Computed values

- V5Mo4Au [P4/mmm]: r2SCAN meta-GGA V/N 14.6 Å³/atom